DFT results

We ran LAK with a full core hole on r2SCAN geometries on an O atom (neighbours Ga at 1.80 Å (which has 4 O), Zn at 1.86 Å (4 O), Zn at 1.94 Å (4 O); 2.52 Å from the defect) at an O vacancy (charge +2; the missing O was bonded to 1 In, 1 Ga and 1 Zn; nearest metals In at 1.7 Å, Zn at 2.1 Å, Zn at 3.0 Å, Ga at 3.1 Å and Ga at 3.4 Å) in non-crystalline InGaZnO4 (1 eV broadening, energy scale calibrated to ZnO's measured peak) (remark: not checked against measurements; a learned potential made the glass; includes a lasting rearrangement of the glass) and found that its cross section at the 1st of 4 maxima in the O K-edge NEXAFS spectrum is 1.13 Mb, its O K-edge XANES peak height (absolute cross section, 2nd of 4 peaks) is 1.12 Mb, its O K-edge XANES intensity at the top of peak 3 of 4 (as a cross section) is 0.48 Mb and its O K-edge NEXAFS peak height (absolute cross section, 4th of 4 peaks) is 0.37 Mb. We ran HSE06 on r2SCAN geometries on a Zn atom (bonded to 5 O; 3.02 Å from the defect) at interstitial H (charge +1; as a hydroxyl; nearest metals In at 2.5 Å, In at 2.7 Å, In at 2.7 Å, Zn at 2.8 Å and Zn at 3.0 Å) in amorphous multicomponent oxide with In, Ga and Zn cations in a mole ratio of 5:1:6 (remark: such values missed their lab check; a learned potential made the glass) and found that its ⁶⁷Zn quadrupole coupling C_Q (eQV_zz/h) is -22.6 MHz. When Sb in place of one Ni atom 0.3 Å below the Ni/Si-terminated NiSi(111) surface (axes b < a < c, Sb relaxes off the site) is calculated with rev-vdW-DF2 (remark: this method missed its lab check on pure metals), the formation energy of substitutional Sb on the Ni site relative to SbH3(g) − 3/2 H2(g) and ferromagnetic Ni(s) is -0.94 eV. When the reaction [C2H5O]* + MoO2Cl2 → Cl* + [C2H5O]MoO2Cl at a full inhibitor layer of ethanol (bound by EtOH → C2H5O* + ½ H2; 5.4 per nm²) on clean cobalt (0001) surface (1.47 nm² cell) is calculated with rev-vdW-DF2//r2SCAN+rVV10 (remark: not checked against measurements; the separated products may be too high), the ΔE_rxn (separated reactants → separated products) is -0.23 eV. We ran r2SCAN molecular dynamics on one impact of a neutral 25 eV Ar atom on bare Ge(100), with buckled dimers (p(2×2)) (incident along the normal, on a line that passes 0.78 Å from Ge 3.0 Å below the top and 1.28 Å from Ge 4.4 Å below the top, slab at 0 K, depths below the host's highest atom, negative above it) (remark: one trajectory, not a mean) and found that its ΔE_pot at 39.1 fs is 12.82 eV, its ΔE_pot at 40.9 fs is 13.43 eV, its ΔE_pot at 58.5 fs is 9.54 eV, its ΔE_pot at 102.2 fs is 10.28 eV, its ΔE_pot at 138.3 fs is 12.35 eV and its ΔE_pot at 161.5 fs is 13.72 eV. We ran LAK + Landauer transport on O_i at the asymmetric 86° GB (8 -9 1 5)/(4 -3 -1 -15), hcp Ru (site ranked 89 of 143 from the most stable by a learned potential, 0.97 solute atoms per nm²) (remark: the same calculation in r2SCAN missed its lab check on pure metals' clean boundaries; may depend on the cell's size) and found that its additional specific resistance due to the solute is 0.063 fΩ m², its resistance-area product is 0.885 fΩ m², its mean probability of electron backscattering into the (8 -9 1 5) grain for incidence from that grain is 56.4 %, its mean probability of electron backscattering into the (4 -3 -1 -15) grain for incidence from that grain is 62.1 % and its Landauer conductance divided by cross-sectional area is 0.6698 ×10¹⁵ S/m². We ran DFT-HSE06 on interstitial H near the interface of Si3N4 on Si(001) (0.3 Å into the Si from interface 2, bonded to 1 N at charge +1, bonded to 1 Si at charge -1) (remark: one site in one model) and found that its net spin moment of the cell at charge +1 is 0.00 μ_B, its shortest bond length of the H atom, to N, charge state +1 is 1.027 angstrom and its Q(H) from IAO analysis, charge state +1 is 0.31 e. When the gas-phase reaction Ge(NEt2)4 + H2O → Ge(NEt2)3(OH) + HNEt2 is calculated with transition-state theory on r2SCAN-D4//PBE0-D3(BJ) (remark: not checked against measurements; the barrier from the reactants' complex may be much higher), the common logarithm of the pseudo-unimolecular rate constant in s⁻¹ at 200 °C with the co-reactant at 100 Pa is -6.1, the common logarithm of the pseudo-unimolecular rate constant in s⁻¹ at 300 °C with the co-reactant at 100 Pa is -4.8 and the common logarithm of the pseudo-unimolecular rate constant in s⁻¹ at 400 °C with the co-reactant at 100 Pa is -3.8.